DFT results

PET-OMAD-S (machine-learned potential) gives K₂MgZnAs₂ in P4̄m2 an elastic constant C44 of 14.52 GPa, a Poisson's ratio (Hill average) of 0.232, a longitudinal speed of sound in a polycrystal of 3.899 km/s, a transverse speed of sound in a polycrystal of 2.303 km/s and an elastic Debye temperature of 260.4 K.
r²SCAN predicts that MgIr₂In in Fm3̄m has an elastic constant C44 of 115.7 GPa, a Poisson's ratio (Hill average) of 0.287, a longitudinal speed of sound in a polycrystal of 4.721 km/s, a transverse speed of sound in a polycrystal of 2.578 km/s and an elastic Debye temperature of 341.3 K.
GFN1-xTB (tight binding) gives Pb₄SnSe₂Te₃ in R3m an elastic constant C44 of 113.4 GPa, a Poisson's ratio (Hill average) of 0.281, a longitudinal speed of sound in a polycrystal of 4.296 km/s, a transverse speed of sound in a polycrystal of 2.371 km/s and an elastic Debye temperature of 260.8 K.
MACE-MPA-0 (machine-learned potential) predicts that ZrRuN in P4/nmm has an elastic constant C44 of 94.01 GPa, a Poisson's ratio (Hill average) of 0.330, a longitudinal speed of sound in a polycrystal of 6.473 km/s, a transverse speed of sound in a polycrystal of 3.260 km/s and an elastic Debye temperature of 461.2 K.
PET-MAD-S 1.6+D3(BJ) (machine-learned potential) predicts that MgInAlO₄ in R3m has an elastic constant C44 of 77.53 GPa, a Poisson's ratio (Hill average) of 0.316, a longitudinal speed of sound in a polycrystal of 7.420 km/s, a transverse speed of sound in a polycrystal of 3.848 km/s and an elastic Debye temperature of 576.1 K.
GGA-PBEsol predicts that Fr₂LuInI₆ in Fm3̄m has an elastic constant C44 of 1.25 GPa and a Poisson's ratio (Hill average) of 0.361.
GGA-PBEsol gives KNaCd₂Bi₂ in P4mm an elastic constant C44 of 6.57 GPa, a Poisson's ratio (Hill average) of 0.315, a longitudinal speed of sound in a polycrystal of 2.316 km/s, a transverse speed of sound in a polycrystal of 1.205 km/s and an elastic Debye temperature of 127.9 K.
MACE-MPA-0 (machine-learned potential) predicts that TiPdAu in I4mm has an elastic constant C44 of 70.35 GPa and a Poisson's ratio (Hill average) of 0.326.
SevenNet-l3i5+D3(BJ) (machine-learned potential) predicts that LaHfNbO6 in P-31c has an elastic constant C44 of 58.03 GPa, a Poisson's ratio (Hill average) of 0.317, a longitudinal speed of sound in a polycrystal of 5.643 km/s, a transverse speed of sound in a polycrystal of 2.919 km/s and an elastic Debye temperature of 400.6 K.
PET-MAD-S 1.6 (machine-learned potential) predicts that Pb₂CdS₂Se in P3m1 has an elastic constant C44 of 29.00 GPa, a Poisson's ratio (Hill average) of 0.335, a longitudinal speed of sound in a polycrystal of 3.494 km/s, a transverse speed of sound in a polycrystal of 1.740 km/s and an elastic Debye temperature of 197.9 K.
PET-OMat-S (machine-learned potential) predicts that ScAl₅N₆ in P4̄m2 has an elastic constant C44 of 109.5 GPa, a Poisson's ratio (Hill average) of 0.273, a longitudinal speed of sound in a polycrystal of 9.712 km/s, a transverse speed of sound in a polycrystal of 5.427 km/s and an elastic Debye temperature of 802.1 K.
MACE-MPA-0 (machine-learned potential) gives LaTiPt₂Al in I4̄m2 an elastic constant C44 of 26.47 GPa, a Poisson's ratio (Hill average) of 0.394, a longitudinal speed of sound in a polycrystal of 3.773 km/s, a transverse speed of sound in a polycrystal of 1.576 km/s and an elastic Debye temperature of 194.7 K.
PET-OMat-S (machine-learned potential) gives Be₂Mg₂SeTe₃ in R3m an elastic constant C44 of 11.07 GPa, a Poisson's ratio (Hill average) of 0.320, a longitudinal speed of sound in a polycrystal of 4.077 km/s, a transverse speed of sound in a polycrystal of 2.099 km/s and an elastic Debye temperature of 234.5 K.
PET-OMAD-S (machine-learned potential) predicts that SrMgSn₂Al in I4̄m2 has an elastic constant C44 of 11.33 GPa, a Poisson's ratio (Hill average) of 0.320, a longitudinal speed of sound in a polycrystal of 3.598 km/s, a transverse speed of sound in a polycrystal of 1.851 km/s and an elastic Debye temperature of 207.2 K.
PET-MAD-S 1.6 (machine-learned potential) gives RbLi₂Sb in R3̄m an elastic constant C44 of 4.71 GPa and a Poisson's ratio (Hill average) of 0.200.
SG4 gives Zr₂RuRh in Fm3̄m an elastic constant C44 of 60.93 GPa, a Poisson's ratio (Hill average) of 0.389, a longitudinal speed of sound in a polycrystal of 5.149 km/s, a transverse speed of sound in a polycrystal of 2.196 km/s and an elastic Debye temperature of 287.0 K.
MACE-MPA-0 (machine-learned potential) predicts that HfGaSe in P4/nmm has an elastic constant C44 of 62.34 GPa and a Poisson's ratio (Hill average) of 0.267.
MACE-MPA-0 (machine-learned potential) predicts that AgCu₂AsTe₄ in I4̄2m has an elastic constant C44 of 11.59 GPa, a Poisson's ratio (Hill average) of 0.377, a longitudinal speed of sound in a polycrystal of 3.079 km/s, a transverse speed of sound in a polycrystal of 1.369 km/s and an elastic Debye temperature of 149.9 K.
PET-OMAD-S (machine-learned potential) predicts that BaTiN₂ in P4/nmm has an elastic constant C44 of 43.34 GPa, a Poisson's ratio (Hill average) of 0.302, a longitudinal speed of sound in a polycrystal of 5.503 km/s, a transverse speed of sound in a polycrystal of 2.932 km/s and an elastic Debye temperature of 390.0 K.
PET-OMat-S (machine-learned potential) predicts that Ca₂IrCdC in P4/mmm has an elastic constant C44 of 30.85 GPa, a Poisson's ratio (Hill average) of 0.266, a longitudinal speed of sound in a polycrystal of 4.508 km/s, a transverse speed of sound in a polycrystal of 2.545 km/s and an elastic Debye temperature of 306.2 K.
PET-OMat-S (machine-learned potential) gives BaCuSiGe₂ in I4mm an elastic constant C44 of 46.46 GPa, a Poisson's ratio (Hill average) of 0.272, a longitudinal speed of sound in a polycrystal of 4.321 km/s, a transverse speed of sound in a polycrystal of 2.418 km/s and an elastic Debye temperature of 290.4 K.
PET-OMat-S (machine-learned potential) predicts that ordered Ga₀.₅Al₀.₅Bi in I4̄2d has an elastic constant C44 of 27.00 GPa, a Poisson's ratio (Hill average) of 0.253, a longitudinal speed of sound in a polycrystal of 3.160 km/s, a transverse speed of sound in a polycrystal of 1.816 km/s and an elastic Debye temperature of 185.8 K.
GGA-PBEsol predicts that NaZnSb (sodium zinc antimonide) in P6₃mc has an elastic constant C44 of 34.70 GPa, a Poisson's ratio (Hill average) of 0.223, a longitudinal speed of sound in a polycrystal of 4.030 km/s, a transverse speed of sound in a polycrystal of 2.408 km/s and an elastic Debye temperature of 282.4 K.
PET-MAD-S 1.6 (machine-learned potential) predicts that SrPbSe₂ in R3̄m has an elastic constant C44 of 38.99 GPa, a Poisson's ratio (Hill average) of 0.245, a longitudinal speed of sound in a polycrystal of 3.701 km/s, a transverse speed of sound in a polycrystal of 2.151 km/s and an elastic Debye temperature of 228.0 K.
PET-OMat-S+D3(BJ) (machine-learned potential) gives B₂Ga₄As₃Sb₃ in P3m1 an elastic constant C44 of 27.27 GPa, a Poisson's ratio (Hill average) of 0.314, a Vickers hardness (empirical estimate) of 4.104 GPa, a longitudinal speed of sound in a polycrystal of 4.273 km/s, a transverse speed of sound in a polycrystal of 2.226 km/s and an elastic Debye temperature of 262.8 K.
PET-OMat-S (machine-learned potential) predicts that YTiCu₂ in P4/mmm has an elastic constant C44 of 36.25 GPa, a Poisson's ratio (Hill average) of 0.331, a longitudinal speed of sound in a polycrystal of 4.613 km/s, a transverse speed of sound in a polycrystal of 2.320 km/s and an elastic Debye temperature of 298.3 K.
PET-OMAD-S (machine-learned potential) predicts that Ba₂AsCl in R3̄m has an elastic constant C44 of 18.17 GPa, a Poisson's ratio (Hill average) of 0.253, a longitudinal speed of sound in a polycrystal of 3.242 km/s, a transverse speed of sound in a polycrystal of 1.863 km/s and an elastic Debye temperature of 187.6 K.
PET-OMAD-S (machine-learned potential) gives CdSiP₂ (cadmium silicon phosphide) in I4̄2d an elastic constant C44 of 49.69 GPa, a highest zone-centre vibration of the computed cell of 472.0 cm⁻¹, a Poisson's ratio (Hill average) of 0.299, a longitudinal speed of sound in a polycrystal of 5.728 km/s, a transverse speed of sound in a polycrystal of 3.069 km/s and an elastic Debye temperature of 370.4 K. Measurements on it find a Debye temperature of 282 K (chalcopyrite).
PET-OMAD-S (machine-learned potential) gives Pd7Pb in I4/mmm an elastic constant C44 of 67.71 GPa, a Poisson's ratio (Hill average) of 0.380, a longitudinal speed of sound in a polycrystal of 4.195 km/s, a transverse speed of sound in a polycrystal of 1.847 km/s and an elastic Debye temperature of 249.1 K.
MACE-MPA-0 (machine-learned potential) predicts that CaHfSb2 in R3m has an elastic constant C44 of 35.63 GPa, a Poisson's ratio (Hill average) of 0.272, a longitudinal speed of sound in a polycrystal of 3.655 km/s, a transverse speed of sound in a polycrystal of 2.046 km/s and an elastic Debye temperature of 222.0 K.
PET-OMat-S (machine-learned potential) predicts that CsRbZn₂As₂ in P3̄m1 has an elastic constant C44 of 10.21 GPa, a Poisson's ratio (Hill average) of 0.236, a longitudinal speed of sound in a polycrystal of 3.337 km/s, a transverse speed of sound in a polycrystal of 1.961 km/s and an elastic Debye temperature of 206.4 K.
MACE-MPA-0 (machine-learned potential) gives KAlS₂ in I4̄m2 an elastic constant C44 of 17.28 GPa, a Poisson's ratio (Hill average) of 0.279, a longitudinal speed of sound in a polycrystal of 5.387 km/s, a transverse speed of sound in a polycrystal of 2.983 km/s and an elastic Debye temperature of 348.0 K.